DFT results

According to r²SCAN+rVV10, a surface Hf atom (bonded to 6 O, and to N of the adsorbate; 0.8 Å below the adsorbate-free surface's top heavy atom) beside the adsorbed product of the step SiH(NMe2)3 → SiH(NMe2)2* + NMe2* on bare (-111) surface of monoclinic HfO<sub>2</sub> (θ = 0.76 nm⁻²) (remark: the product may have lower forms) has a minimum bond distance r<sub>min</sub>(Hf–O) of 2.13 Å, a longest Hf–O bond length of 2.37 Å and a hafnium–nitrogen bond distance to the adsorbate of 2.07 Å.